First-principles data

At the r2SCAN meta-GGA level, an O atom (bonded to 2 In and 1 Ga; 3.25 Å from the defect) at an O vacancy (charge +2; the missing O was bonded to 3 In and 1 Ga; nearest metals In at 2.2 Å, In at 2.3 Å, Ga at 2.3 Å, In at 2.7 Å and In at 3.4 Å) in InGaZnO4 quenched into the amorphous state at 270 K ps⁻¹ (remark: such values missed their lab check; a learned potential made the glass; the structure isn't a minimum in HSE06; the sign means little, as η is near 1) shows a quadrupole coupling C_Q of ¹⁷O of 3.73 MHz and a field-gradient asymmetry η of 0.91.